Simulation summary

## amorphous 1:1:2 indium-gallium-zinc oxide, metal atom (of those within 4 Å) whose 1s level changes most at interstitial H (charge +1)
LAK on r2SCAN geometries results
remark: such values missed their lab check; a learned potential made the glass; some sites include a lasting rearrangement of the glass
absolute ⁶⁷Zn C_Q (mean of 17 sites where that metal is Zn): 23.4 MHz
smallest absolute ⁶⁷Zn NQCC (C_Q) of 17 sites with Zn in that position: 13.0 MHz
highest absolute value of C_Q(⁶⁷Zn) across 17 Zn-occupied sites: 50.8 MHz
1σ variation over 17 Zn sites in the unsigned ⁶⁷Zn NMR quadrupolar coupling C_Q: 9.4 MHz
mean abs(C_Q) of ⁷¹Ga for 11 sites with Ga as that atom: 17.2 MHz
lowest absolute value of e²qQ/h (C_Q) for ⁷¹Ga among 11 such sites occupied by gallium: 7.0 MHz

## amorphous InGaZnO4 of low density (5.53 g/cm³), metal atom (of those within 4 Å) whose 1s level changes most at an O vacancy (charge +2)
r2SCAN meta-GGA results
remark: such values missed their lab check; a learned potential made the glass; some sites include a lasting rearrangement of the glass
absolute ⁶⁷Zn C_Q (mean of 9 sites where that metal is Zn): 41.4 MHz
smallest absolute ⁶⁷Zn NQCC (C_Q) of 9 sites with Zn in that position: 23.4 MHz
highest absolute value of C_Q(⁶⁷Zn) across 9 Zn-occupied sites: 53.8 MHz
1σ variation over 9 Zn sites in the unsigned ⁶⁷Zn NMR quadrupolar coupling C_Q: 11.3 MHz
⁶⁷Zn quadrupole coupling constant magnitude C_Q averaged over the 6 sites where the ⁶⁷Zn bonds to 3 O: 48.4 MHz
⁶⁷Zn quadrupole coupling constant magnitude C_Q averaged over the 3 sites where the ⁶⁷Zn bonds to 4 O: 27.2 MHz

## amorphous 3:1:1 indium-gallium-zinc oxide, metal with a share of the trapped electrons at an O vacancy holding one H (charge -1; with two electrons trapped on metals)
r2SCAN meta-GGA results
remark: such values missed their lab check; a learned potential made the glass; most sites may ionize in a larger cell; some sites include a lasting rearrangement of the glass; most sites are probably less stable than at charge +1
absolute ⁶⁷Zn C_Q (mean of 5 sites where that metal is Zn): 23.4 MHz
smallest absolute ⁶⁷Zn NQCC (C_Q) of 5 sites with Zn in that position: 11.4 MHz
highest absolute value of C_Q(⁶⁷Zn) across 5 Zn-occupied sites: 37.0 MHz
1σ variation over 5 Zn sites in the unsigned ⁶⁷Zn NMR quadrupolar coupling C_Q: 12.1 MHz

## non-crystalline In-Zn oxide of metal composition In:Zn = 1:5, metal atom (of those within 4 Å) whose 1s level changes most at an O vacancy (charge +2)
LAK on r2SCAN geometries results
remark: such values missed their lab check; a learned potential made the glass; some sites aren't minima in HSE06; some sites include a lasting rearrangement of the glass
absolute ⁶⁷Zn C_Q (mean of 24 sites where that metal is Zn): 44.7 MHz
smallest absolute ⁶⁷Zn NQCC (C_Q) of 24 sites with Zn in that position: 12.2 MHz
highest absolute value of C_Q(⁶⁷Zn) across 24 Zn-occupied sites: 59.7 MHz
1σ variation over 24 Zn sites in the unsigned ⁶⁷Zn NMR quadrupolar coupling C_Q: 14.7 MHz
⁶⁷Zn quadrupole coupling constant magnitude C_Q averaged over the 16 sites where the ⁶⁷Zn bonds to 3 O: 53.6 MHz
⁶⁷Zn quadrupole coupling constant magnitude C_Q averaged over the 8 sites where the ⁶⁷Zn bonds to 4 O: 27.1 MHz

## amorphous 1:1:4 indium-gallium-zinc oxide, nearest metal to an H on metal at an O vacancy holding one H (charge +1)
LAK on r2SCAN geometries results
remark: such values missed their lab check; a learned potential made the glass; some sites include a lasting rearrangement of the glass
absolute ⁶⁷Zn C_Q (mean of 9 sites where that metal is Zn): 20.2 MHz
smallest absolute ⁶⁷Zn NQCC (C_Q) of 9 sites with Zn in that position: 5.9 MHz
highest absolute value of C_Q(⁶⁷Zn) across 9 Zn-occupied sites: 35.9 MHz
1σ variation over 9 Zn sites in the unsigned ⁶⁷Zn NMR quadrupolar coupling C_Q: 9.0 MHz
mean abs(C_Q) of ⁷¹Ga for 8 sites with Ga as that atom: 15.7 MHz
lowest absolute value of e²qQ/h (C_Q) for ⁷¹Ga among 8 such sites occupied by gallium: 5.6 MHz